Calculated properties

* BaTiV$_2$O$_8$ (P$\bar{3}$m1), neutral Va$_{\mathrm{Ba}}$ center, Ba-rich regime: r2SCAN meta-GGA E$_{form}$ 10.49 eV
* YPd2Si2 (I4/mmm), neutral Pd vacancy, Pd-rich: r2SCAN meta-GGA E$_{form}$ 1.98 eV
* CoTiO$_3$ (R$\bar{3}$), neutral v$_{\mathrm{O}}$ center, O-rich regime: r²SCAN+U E$_{form}$ 5.80 eV
* AlMoO$_3$ (P2$_1$/m), neutral v$_{\mathrm{Mo}}$ center, Mo-rich regime: r²SCAN+U E$_{form}$ 2.78 eV
* alpha-Al$_2$O$_3$ (R$\bar{3}$c), neutral v$_{\mathrm{Al}}$ center, Al-rich regime: r2SCAN meta-GGA E$_{form}$ 13.03 eV
* BaPdGe$_3$ (I4mm), neutral v$_{\mathrm{Pd}}$ center, Pd-rich regime: r2SCAN meta-GGA E$_{form}$ 2.18 eV
* BaNd2Mn2O7 (I4/mmm), neutral Nd vacancy, Nd-rich: r²SCAN+U E$_{form}$ 7.02 eV
* TiPdGe (P$\bar{6}$2m), neutral v$_{\mathrm{Ti}}$ center, Ti-rich regime: r2SCAN meta-GGA E$_{form}$ 2.58 eV